formula, symmetry, functional, highest phonon frequency [cm-1], highest longitudinal phonon frequency at gamma [cm-1], mean phonon frequency [cm-1], Debye temperature of the mean phonon frequency [K], widest phonon gap [cm-1], zero point energy [meV/atom], observed
SrAsF5, "Pbcm, #57", r²SCAN, 614, 614, 242, 464, 80, 44.9, -
NaLiBeF4, Pnma, r²SCAN, 977, 977, 355, 682, 178, 66.1, -
GeSiAsP, P3m1, r2SCAN+rVV10, 474, 473, 248, 476, 57, 46.1, -
BaSr2Si3O9, "P-1, #2", r²SCAN, 1098, 1092, 430, 824, 93, 79.9, -
PbTi3O7, "P21/m, #11", r²SCAN, 926, 906, 355, 681, 0, 66.1, -
Li2Si2O5, "Ccc2, #37", r²SCAN, 1265, 1265, 516, 990, 124, 95.9, -
AlN, "P42/mnm, #136", r²SCAN, 965, 965, 530, 1017, 0, 98.6, "AlN (P63mc): Debye temperature 1150 K (298 K); AlN (wurtzite, P63mc): zone-centre LO phonon 893 cm⁻¹ (A1)"
SrSeO4, P21/c, r²SCAN, 950, 950, 371, 711, 350, 68.9, -